YAG, interstitial Ni diffusion, garnet, doubly positive, unpaired electrons: 2 by RPA+ on HSE06's orbitals (remark: this method missed its lab check) -> migration barrier (in all three dimensions) 0.85 eV
aluminum monotelluride (Fmm2, orthorhombic) by r²SCAN+rVV10 -> layer ionisation energy 5.59 eV, layer electron affinity 3.49 eV, layer thickness between outermost nuclei 5.10 Å, layer spacing in the crystal 8.80 Å, shortest contact between layers 4.23 Å
(BixIn1−x)2Se3 (x = 0.75) (R-3m, rhombohedral), randomly substituted solid solution by HSE06 hybrid DFT -> gaps to the conduction edge at other points (zone-boundary point k = (0.5, 0, 0.5)) 1.86 eV
sulfur trioxide (P21/c, monoclinic), (10-1)-oriented surface, terminated by 2 O, with S beneath, from the bulk band edges by r²SCAN+rVV10 -> electron affinity 3.52 eV